DFT results

When a sheet of GeBi2S2Te2 (R3m) (2 layers) is calculated with rev-vdW-DF2, the mean NN distance is 2.875 Å, the vertical height h between the lowest and highest atoms is 24.04 Å and the mean interlayer spacing ⟨d⟩ is 13.39 Å.
We ran DFT (PBE) on hexagonal Ge1 Mo1(10-10) (P6/mmm) (10.9 Å film) and found that its mean NN distance is 2.609 Å, its distance between the top and bottom atomic planes of the slab is 9.353 Å and its min. internuclear distance is 2.537 Å.
When the (100) surface of TiSi (Cmmm) (10.8 Å film) is calculated with DFT (PBEsol), the mean NN distance is 2.611 Å, the distance between the top and bottom atomic planes of the slab is 9.100 Å and the min. internuclear distance is 2.588 Å.
We ran DFT (PBEsol) on the (100) surface of monoclinic GaAlO3 (C2/m) (11.8 Å film) and found that its mean NN distance is 1.810 Å, its distance between the top and bottom atomic planes of the slab is 9.856 Å and its min. internuclear distance is 1.761 Å.
We ran DFT (PBE) on gamma-CuBr(110) (12.1 Å film) and found that its mean NN distance is 2.376 Å, its distance between the top and bottom atomic planes of the slab is 11.90 Å and its min. internuclear distance is 2.346 Å.
We ran DFT (PBEsol) on tetragonal Cu2 Ge2 Y1(100) (I4/mmm) (8.0 Å film) and found that its mean NN distance is 2.507 Å, its distance between the top and bottom atomic planes of the slab is 6.508 Å and its min. internuclear distance is 2.365 Å.
When L12 FePd3(111) (Pm-3m) (9.0 Å film) is calculated with DFT (PBE), the mean NN distance is 2.639 Å, the distance between the top and bottom atomic planes of the slab is 6.760 Å and the min. internuclear distance is 2.625 Å.
When orthorhombic B2 Co1 Fe1(010) (Pmc2_1) (3.9 Å film) is calculated with DFT (PBEsol), the mean NN distance is 1.859 Å, the distance between the top and bottom atomic planes of the slab is 2.777 Å and the min. internuclear distance is 1.687 Å.
We ran DFT (r2SCAN) on the (11-20) surface of GaAlSbAs (R3m) (8.3 Å film) and found that its mean NN distance is 2.491 Å, its distance between the top and bottom atomic planes of the slab is 7.175 Å and its min. internuclear distance is 2.430 Å.
When rhombohedral GeTe(11-20) (10.6 Å film) is calculated with DFT (PBE), the mean NN distance is 2.733 Å, the distance between the top and bottom atomic planes of the slab is 8.356 Å and the min. internuclear distance is 2.634 Å.
We ran DFT (PBEsol) on a slab cut parallel to the (001) plane of Hf1 O2 (about 10 Å thick, with Se for the outermost O) and found that its mean NN distance is 2.133 Å, its vertical height h between the lowest and highest atoms is 10.89 Å and its distance from a substituent to the closest unsubstituted atom of the slab is 2.513 Å.
We ran DFT (PBE) on monoclinic Ag1 Al1 S1 Se1(010) (Cc) (4.2 Å film) and found that its mean NN distance is 2.345 Å, its distance between the top and bottom atomic planes of the slab is 3.455 Å and its min. internuclear distance is 2.231 Å.
We ran DFT (PBE) on monoclinic In1 Sb3 Se2 Te4(010) (Cm) (8.4 Å film) and found that its mean NN distance is 2.724 Å, its distance between the top and bottom atomic planes of the slab is 11.01 Å and its min. internuclear distance is 2.557 Å.
When tetragonal Ir1 La1 P1(110) (I4_1md) (7.3 Å film) is calculated with DFT (PBEsol), the mean NN distance is 2.520 Å, the distance between the top and bottom atomic planes of the slab is 5.668 Å and the min. internuclear distance is 2.260 Å.
When the (010) surface of Ga2AlSb3 (Imm2) (13.0 Å film) is calculated with DFT (PBEsol), the mean NN distance is 2.640 Å, the distance between the top and bottom atomic planes of the slab is 11.40 Å and the min. internuclear distance is 2.624 Å.
We ran DFT (r2SCAN) on monoclinic Al2 Ga1 In1 Sb4(010) (Cm) (4.4 Å film) and found that its mean NN distance is 2.640 Å, its distance between the top and bottom atomic planes of the slab is 2.922 Å and its min. internuclear distance is 2.603 Å.
We ran DFT (PBE) on the (11-20) surface of PtZnSn2 (P-3m1) (4.4 Å film) and found that its mean NN distance is 2.644 Å, its distance between the top and bottom atomic planes of the slab is 2.961 Å and its min. internuclear distance is 2.616 Å.
We ran PBE+D3(BJ) on a 2D sheet of orthorhombic Pd1 Se5 Ta2 (Cmcm) (2 layers) and found that its mean NN distance is 2.553 Å, its vertical height h between the lowest and highest atoms is 11.30 Å and its mean interlayer spacing ⟨d⟩ is 6.455 Å.
When monoclinic Cd1 O4 Zn3(010) (Cm) (5.0 Å film) is calculated with DFT (PBEsol), the mean NN distance is 1.930 Å, the distance between the top and bottom atomic planes of the slab is 3.583 Å and the min. internuclear distance is 1.865 Å.
We ran DFT (PBEsol) on a sheet of B8C4Te3Se and found that its mean NN distance is 1.778 Å, its vertical height h between the lowest and highest atoms is 3.117 Å, its unit-cell parameter a is 6.034 Å, its average distance between Te and its 3 nearest neighbours is 2.229 Å and its average distance between Se and its 3 nearest neighbours is 1.991 Å.
When tetragonal Br1 Cl2 Na3(110) (I4/mmm) (5.7 Å film) is calculated with DFT (r2SCAN), the mean NN distance is 2.776 Å, the distance between the top and bottom atomic planes of the slab is 3.220 Å and the min. internuclear distance is 2.733 Å.
We ran DFT (PBE) on cubic Cu2 Ni1(111) (Fm-3m) (15.9 Å film) and found that its mean NN distance is 2.356 Å, its distance between the top and bottom atomic planes of the slab is 13.71 Å and its min. internuclear distance is 2.288 Å.
When tetragonal S1 Si1 Zr1(100) (P4/nmm) (16.0 Å film) is calculated with DFT (r2SCAN), the mean NN distance is 2.577 Å, the distance between the top and bottom atomic planes of the slab is 14.40 Å and the min. internuclear distance is 2.450 Å.
We ran DFT (PBE) on trigonal Pb3 Se1 Te2(10-10) (P-3m1) (15.8 Å film) and found that its mean NN distance is 3.051 Å, its distance between the top and bottom atomic planes of the slab is 14.69 Å and its min. internuclear distance is 2.889 Å.
We ran DFT (PBE) on the (010) surface of Ta5WC6 (Cmmm) (6.7 Å film) and found that its mean NN distance is 2.160 Å, its distance between the top and bottom atomic planes of the slab is 4.705 Å and its min. internuclear distance is 2.084 Å.
We ran DFT (PBEsol) on orthorhombic Hf3 O8 Sn1(001) (Immm) (3.4 Å film) and found that its mean NN distance is 2.033 Å, its distance between the top and bottom atomic planes of the slab is 2.561 Å and its min. internuclear distance is 2.017 Å.
When orthorhombic Hf1 N3 Nb1 Ti1(010) (Imm2) (4.4 Å film) is calculated with DFT (PBEsol), the mean NN distance is 2.135 Å, the distance between the top and bottom atomic planes of the slab is 2.579 Å and the min. internuclear distance is 2.102 Å.
We ran DFT (PBEsol) on LiNbO3-type LiTaO3(11-20) (5.1 Å film) and found that its mean NN distance is 1.856 Å, its distance between the top and bottom atomic planes of the slab is 4.761 Å and its min. internuclear distance is 1.798 Å.
We ran DFT (PBE) on anti-CdI2-type Ag2O(10-11) (12.1 Å film) and found that its mean NN distance is 2.293 Å, its distance between the top and bottom atomic planes of the slab is 9.925 Å and its min. internuclear distance is 2.232 Å.
When the (001) surface of rock-salt LaP (Fm-3m) (15.1 Å film) is calculated with DFT (PBE), the mean NN distance is 2.967 Å, the distance between the top and bottom atomic planes of the slab is 12.00 Å and the min. internuclear distance is 2.929 Å.
When trigonal C1 Ta1 V1(11-20) (P3m1) (7.6 Å film) is calculated with DFT (PBE), the mean NN distance is 2.033 Å, the distance between the top and bottom atomic planes of the slab is 5.960 Å and the min. internuclear distance is 1.953 Å.
When cubic Al1 Fe2 Si1(110) (Fm-3m) (3.9 Å film) is calculated with DFT (PBEsol) (remark: doubtful), the mean NN distance is 2.411 Å, the distance between the top and bottom atomic planes of the slab is 2.718 Å and the min. internuclear distance is 2.373 Å.